Simulation summary

HISS predicts that near-interface Zn_Hf in an a-HfO₂/a-InGa₃Zn₂O₈ stack (1.0 Å deep in the a-HfO₂ layer measured from interface 1, bonded to 5 O) (remark: one site in one model; a metastable level in HSE06; not converged with the cell's size; the same calculation in HSE06 missed its lab check) has an E_t − E_v (-1/-2), a-InGa₃Zn₂O₈ of 1.87 eV. r2SCAN gives B_i point defect near the interface of a-Al₂O₃ on a-InGa₃Zn₂O₈ (1.4 Å into the amorphous InGa3Zn2O8 from interface 2, bonded to 4 O at charge +3, bonded to 1 Ga + 2 O at charge +1) (remark: one site in one model; a metastable level in HSE06; the glass itself may hold the carrier; includes a wider rearrangement of the stack; the defect moves or rebonds away from this site; the same calculation in HSE06 missed its lab check) an E_t − E_v (+2/+1), a-InGa₃Zn₂O₈ of 0.45 eV.